First-principles data

crystal & experiment & theory & remark & result \\
\hline
tetragonal CoPt(100) on an orthorhombic NaAlF4(010) substrate & - & r2SCAN+rVV10 with HSE06 band edges & this method failed a lab check: a barrier's change between two metals on one substrate & n-type SBH 2.31 eV; p-type SBH 6.98 eV \\
Pm-3m SrTl(100) on P-31m BaSb2O6(10-11) & - & r2SCAN+rVV10 & this method failed a lab check: work of separation & work of separation (WoS) 2.28 J m⁻² \\
8H-zinc sulphide & - & derived from HSE06 and from an estimate of the branch point (r2SCAN) & - & shifted branch-point energy relative to the valence band maximum 1.880 eV \\
tetragonal Sn(101)/cubic Laves phase LuIr2(110) junction & - & r2SCAN+rVV10 & - & work of separation (WoS) 3.29 J m⁻²; shortest interatomic distance across the interface 2.63 Å; V_CPD -0.383 eV \\
face-centered cubic Au(111) on a rhombohedral Al2O3(01-12) substrate & Au on Al2O3 (amorphous): Schottky barrier for electrons 4.1 eV (ALD film on (100) Si, not crystallized, internal photoemission) & r2SCAN+rVV10 with HSE06 band edges & this method failed a lab check: a barrier's change between two metals on one substrate & n-type SBH 4.44 eV; p-type SBH 3.75 eV \\
hexagonal Re(0001) on a rhombohedral ScBO3(10-11) substrate & - & r2SCAN+rVV10 with HSE06 band edges & this method failed a lab check: a barrier's change between two metals on one substrate & n-type SBH 2.40 eV; p-type SBH 3.91 eV \\
P63mc CdS(11-20) on P-3m1 CaMg2N2(10-11) & - & r2SCAN+rVV10 with HSE06 band edges & - & valence band offset of CdS with respect to CaMg2N2 -0.886 eV; conduction band offset of CdS with respect to CaMg2N2 -2.00 eV \\
ZnS0.3125Se0.1875Te0.5/GaAs heterojunction grown on GaAs(110) & - & HSE06 with spin–orbit coupling & this method failed a lab check: barrier for electrons & conduction band offset of GaAs with respect to ZnS0.3125Se0.1875Te0.5 -0.446 eV \\
orthorhombic TiSi(001)/monoclinic Lu2SiO5(20-1) junction & - & r2SCAN+rVV10 & this method failed a lab check: work of separation & work of separation (WoS) 1.21 J m⁻² \\
tetragonal Ga2Te5(100)/orthorhombic TaVO5(100) stack & - & r2SCAN+rVV10 with HSE06 band edges & - & valence band offset of Ga2Te5 with respect to TaVO5 3.04 eV; conduction band offset of Ga2Te5 with respect to TaVO5 1.04 eV \\
hexagonal NbB2(10-11)/cubic Ca3SnO(110) junction & - & r2SCAN+rVV10 & this method failed a lab check: work of separation & work of separation (WoS) 1.14 J m⁻² \\
Bi2Se3 monolayer supported on Ta(100) & - & r2SCAN+rVV10 with HSE06 band edges & the sheet didn't stay whole; this method failed a lab check: a barrier's change between two contacts, against spectra & p-type SBH 1.46 eV \\